DFT results

| formula | symmetry | case | method | remark | result |
|---|---|---|---|---|---|
| the reaction Mo((CH3)3CN)* + O* → Mo(CH3C(CH2)(CH3)N)* + OH* on Mo(111) | - | - | harmonic transition-state theory on rev-vdW-DF2 | this method missed its lab check on barriers | log10 of the forward rate coefficient in s⁻¹ per surface site at 200 °C, for unit coverages of the reactants 2.3; log10 of the forward rate coefficient in s⁻¹ per surface site at 300 °C, for unit coverages of the reactants 4.1; log10 of the forward rate coefficient in s⁻¹ per surface site at 400 °C, for unit coverages of the reactants 5.4; log10 of the reverse rate constant in s⁻¹ at 300 °C, per site at unit coverages 8.5 |
| gas-phase reaction SiH3OH → SiH2O + H2 | - | - | PBE0-D3(BJ) | not checked against measurements | ΔrH(298 K) 198.9 kJ/mol; molar reaction entropy at 298 K, 1 bar 108 J/(mol K) |
| gas-phase S atom loss from SeS⁺ to form Se⁺ | - | - | ωB97M-V//ωB97X-D3(BJ) | not checked against measurements | ΔE of dissociation at 0 K 4.37 eV |
| Al2Cu | #140 | point defect Al_i, with one copper atom dislodged from its original site | RPBE + defect scattering theory | not checked against measurements; less reliable, as a host atom has left its site | average residual resistivity per at.% over crystal directions, dilute limit 4.36 μΩ cm per at.% |
| reduced-density amorphous InGaZnO4 (ρ = 5.24 g cm⁻³) | - | In atom (bonded to 5 O; 3.33 Å from the defect) at an O vacancy holding one H (charge +1; as H on metal; the missing O was bonded to 1 In, 1 Ga and 1 Zn; nearest metals Zn at 1.8 Å, In at 2.0 Å, Ga at 2.8 Å, Zn at 3.0 Å and Zn at 3.3 Å) | LAK on r2SCAN geometries | such values missed their lab check, which had only other elements; a learned potential made the glass; the structure isn't a minimum in HSE06 | ¹¹⁵In NQCC (C_Q) -166 MHz |
| bare monoclinic ZrO2(-111) | - | C atom (in C5H7O2; bonded to 3 H and C; one of 2 alike) of reacted acetylacetone (enol) (split into C5H7O2 (on Zr) and H (on O)), coverage 0.75 per nm² | r2SCAN+rVV10 | other products may be lower | d_min(C–H) 1.09 Å; length of the longest carbon–hydrogen bond 1.10 Å; length of the C–C bond 1.50 Å; vertical offset Δz from the highest non-H atom of the pre-adsorption surface 2.3 Å |
| gas-phase reaction Ru(Me-amd)2(CO)2 → RuH(Me-amd)(CO)2 + CH3NC(CH3)NCH2 | - | Me-amd: N,N'-dimethylacetamidinate | rev-vdW-DF2//PBE0-D3(BJ) | not checked against measurements | ΔrH(298 K) 196.3 kJ/mol |
| the gas-phase dissociative electron attachment e⁻ + In(AsH3) → In⁻ + AsH3 | - | - | B2GP-PLYP-D3(BJ)//ωB97X-D3(BJ) | not checked against measurements; an atom's spin-orbit lowering may be too small | thermochemical threshold Eth(0 K) -0.12 eV |
| amorphous InGaO_x (In/Ga = 1/1) | - | O atom (of a hydroxyl; neighbours Ga at 1.88 Å (which has 4 O), Ga at 1.96 Å (6 O); H at 1.002 Å; 1.0 Å from the defect) at interstitial H (charge -1; as a hydroxyl; nearest metals Ga at 2.4 Å, Ga at 2.4 Å, Ga at 2.6 Å, In at 2.9 Å and In at 3.1 Å) | r²SCAN | such values missed their lab check; a learned potential made the glass; it may ionize in a larger cell; metals trap two of the electrons, and in HSE06 such forms are almost never as stable as charge +1; includes a lasting rearrangement of the glass | ¹⁷O quadrupole coupling C_Q (eQV_zz/h) 5.17 MHz; EFG asymmetry parameter η 0.58 |
| Si(001)-(2×1) with H on the surrounding sites and one subsurface Ga atom right under the reaction site | - | reaction Ge2H6(g) → GeH3* + GeH3* (dissociative adsorption) at the two atoms of one dimer (bare Si and bare Si), 2.36 nm² simulation cell | RPBE//r2SCAN+rVV10 | r2SCAN+rVV10 missed its lab check on barriers; other bonds change too; the product isn't quite the equation's | reverse barrier 0.85 eV |
| Al0.67Sc0.33N (wurtzite), Ga content 8.33% of cation sites | - | (0001) film, εxx = εyy = -1%, single SQS cell (Al28Sc16Ga4N48), single ferroelectric domain | PBEsol | the same calculation in r2SCAN+rVV10 missed its lab check | d33,f (clamped film, out-of-plane) 10.04 pm/V |
| In-Ga-Zn oxide (amorphous, 1:3:2 metal atomic ratio) | - | Ga atom (with a share of the trapped electrons; neighbours O at 1.88, 1.90 and 1.94 Å; nearest metal Ga at 2.51 Å; 1.44 Å from the defect) at an O vacancy (charge 0; the missing O was bonded to 1 In and 3 Ga; nearest metals Ga at 1.4 Å, Ga at 1.5 Å, Ga at 2.4 Å, In at 2.4 Å and Ga at 3.2 Å) | LAK ΔSCF on r2SCAN geometries | not checked against measurements; a learned potential made the glass | Ga 2p binding energy relative to the average for gallium in the defect-free film -0.18 eV |
| diamond cubic Si | - | point defect Na_i, in the most stable geometry along its diffusion pathway | PBEsol | the same calculation in r2SCAN missed its lab check | relaxation volume for q = +1, EF at the VBM 14.8 Å^3; relaxation volume in charge state +1 with the Fermi level at the conduction band minimum 11.8 Å^3 |
| gas-phase reaction BMe2(Me-amd) → BMe2 + Me-amd | - | Me-amd: N,N'-dimethylacetamidinato | PBE0-D3(BJ) | not checked against measurements | BDE at 298 K 488.7 kJ/mol; ΔS of reaction at T = 298 K and p = 1 bar 198 J/(mol K) |
| neutral O atom interacting with a neutral Ge atom in vacuum | - | lowest state found, head-on (180° c.m. scattering), c.m. energies | scalar-relativistic MP2 | not checked against measurements | apsis of the collision at 1000 eV 0.3984 Å; apsis of the collision at 3000 eV 0.2549 Å |
| adsorbed AlCl3 on clean InAs(110) | - | non-dissociative adsorption, θ = 0.64 nm⁻² | r2SCAN+rVV10 | this method missed its lab check | adsorption energy using one-half the total energy of free Al2Cl6 as the zero -1.41 eV |
| wurtzite AlN alloyed with Ca and Si at 12.5% and 12.5% of the cation sites, respectively | - | stress-free, Al36Ca6Si6N48 SQS supercell, one configuration | r²SCAN | the same calculation in r2SCAN+rVV10 missed its lab check | k_t² 6.2 % |
| ionizing electron–VO(OH)3 collision in the gas phase that yields the VO(OH)2 cation, a neutral OH fragment and 2 free electrons | - | - | r2SCAN-D4//ωB97X-D3(BJ) | not checked against measurements | thermochemical threshold Eth(0 K) 12.85 eV |
| CoSi2 | #225 | point defect Ru_Co | PBEsol | not checked against measurements | formation energy relative to the most stable Ru site in the extreme Co-rich limit, where a native defect has zero formation energy 0.59 eV; formation energy relative to the most stable Ru site in the extreme Si-rich limit, where a native defect has zero formation energy 0.00 eV; formation energy above that of the most favorable Ru site, for chemical potentials at the middle of their allowed range 0.16 eV |
| wurtzite AlN alloyed with Zn and Zr at 25% and 25% of the cation sites, respectively | - | stress-free, Al24Zn12Zr12N48 SQS supercell, one configuration | r2SCAN+rVV10 | - | mean Born effective charge of Al, ⊥ c 2.70 e; average Born effective charge of Al along the c axis 2.81 e; mean Born effective charge of Zn, ⊥ c 1.89 e; average Born effective charge of Zn along the c axis 1.99 e; mean Born effective charge of Zr, ⊥ c 3.95 e; average Born effective charge of Zr along the c axis 4.42 e |
| gas-phase reaction AlH2(CH3O) → AlH(CH3O) + H | - | - | a collision-limit estimate on PBE0-D3(BJ) with Lindemann falloff | not checked against measurements | decadic logarithm of the maximum rate coefficient in s⁻¹ at 300 °C in 100 Pa of N2 -13.6 |
| freestanding Hf0.5Zr0.5O2 membrane with (001) faces and 2 cation layers, derived from the tetragonal P42/nmc polymorph | - | hkl relative to a 3.6 Å × 3.6 Å × 5.2 Å cell, alternating Hf and Zr cation planes, each surface covered with 2 H2O per 26 Å² cell | HSE06 on r2SCAN+rVV10 geometries | not checked against measurements; the film left that phase as it relaxed, and what it became depends on the search; sensitive to the arrangement of H | magnitude of the vacuum-level step across the film 0.01 eV |
| wurtzite AlN | - | point defect As_N, charge +1, spin 1/2, about C3v symmetry, nucleus: Al with 3 N at 1.85 to 1.88 Å and 1 As at 2.27 Å, 2.27 Å from the atom with the most spin, mean of 3 alike | PBEsol on HSE06 geometries | - | ²⁷Al quadrupolar coupling constant 6.28 MHz; net unpaired spin inside the atomic Voronoi polyhedron 0.014 electrons |
| perovskite BaTiO3 | - | (001) film at -2% biaxial strain, space group P4mm, pseudocubic axes a ≤ b, single domain at 0 K and fixed strain | LDA | the same calculation in r2SCAN+rVV10 missed its lab check; the cell is polar, so this may be a frozen ferroelectric's response | ⟨εs⟩ 88.7; static dielectric constant εs normal to the film plane 26.9; εa(0) 120; static dielectric constant along b 120; zero-frequency relative permittivity for E ∥ c 26.9 |